| Compound | Symmetry | Case | Method | Remark | Result |
|---|---|---|---|---|---|
| reaction Ir(EtCp)(chd)* → Ir(EtCp)* + chd* on Ir(100) | - | chd: 1,3-cyclohexadiene | optB88-vdW//rev-vdW-DF2 | the same calculation in rev-vdW-DF2 missed its lab check; an adsorbed state has a lower form, perhaps behind a barrier; a much lower path may exist; DFT didn't follow the whole path | energy barrier for the surface reaction from the adsorbed initial state 2.63 eV |
| Ag | Fm$\bar{3}$m | Ag-site W impurity at the edge dislocation (b = 1/2⟨110⟩), Burgers vector b = 1/2⟨110⟩, ξ = ⟨112⟩, glide on (111), linear defect density of 1 per 9.9 Å | PBEsol | the same calculation in r2SCAN missed its lab check; only the best place tried, as it's hardly bound or is repelled | dislocation binding energy E$_b$ (E$_b$ > 0 means attraction) -0.01 eV |